[r2SCAN+rVV10] TiAl(101) on top of Nb2O5(100) (remark: this method failed a lab check: work of separation): work of separation W_sep = 3.51 J/m²
[r2SCAN with HSE06 band edges] Ga on InGaP2(001) (remark: this method failed a lab check: a barrier's change between two contacts on one III–V crystal; this method failed a lab check: a barrier's change between two nitrides or other such compounds on Si or Ge): E_c − E_F at the interface = 0.948 eV, E_F − E_v at the interface = 0.786 eV
[r2SCAN+rVV10] Ge(110) on top of ZnCr2O4(110), lattice match 2: work of separation W_sep = 1.49 J/m², shortest interatomic distance across the interface = 1.85 Å, interfacial dipole energy = -0.00492 eV
[r2SCAN+rVV10] P42/mmc PtS(101) on C2/c Rb2PaF7(20-1): work of separation W_sep = 0.647 J/m², shortest interatomic distance across the interface = 2.13 Å, interfacial dipole energy = 0.950 eV
[a dielectric-dependent hybrid+SOC] β-Al0.75Ga1.25O3/β-Al0.5Ga1.5O3 on β-Ga2O3(010): conduction band offset E_c(β-Al0.5Ga1.5O3) − E_c(β-Al0.75Ga1.25O3) = -0.279 eV, calculated band gap of β-Al0.75Ga1.25O3 = 5.78 eV, calculated band gap of β-Al0.5Ga1.5O3 = 5.44 eV
[r2SCAN+rVV10] Al(100) on top of monoclinic Al2O3(100) (remark: this method failed a lab check: work of separation): work of separation W_sep = 0.347 J/m²
[r2SCAN+rVV10] Al(111) on top of NiWO4(120): shortest interatomic distance across the interface = 1.82 Å, interfacial dipole energy = -0.951 eV
[r²SCAN] amorphous Si0.6Sc0.4O1.8 on a GaN substrate (remark: a learned potential made the glass): volumetric mass density of the gate dielectric = 2.68 g cm⁻³, electronic dielectric constant of the gate insulator = 2.72